r2SCAN predicts that gallium monoxide (Immm) has an effective hole mass along the crystallographic c axis of 0.22 m₀, a m_h* (∥ b) of 1.5 m₀ and a m_h* along a of 8.3 m₀. r²SCAN+rVV10 predicts that BiHgI (C2/m) has a convex hull distance ΔE_hull of 22 meV per atom, a cohesion energy of 1.79 eV/atom, a crystallographic density D_x of 8.29 g/cm3 and a formation enthalpy with spin-orbit coupling of -0.189 eV/atom. r2SCAN gives L11 CoPt (R-3m) an absorptive part ε_2 of the interband dielectric function averaged from 800 to 2500 nm of 40. r2SCAN predicts that Yb4Ni10Ga21 (C2/m) has an average Bader charge of Yb of 1.36 e, an average Bader charge of Ni of -0.63 e and an average Bader charge of Ga of 0.04 e.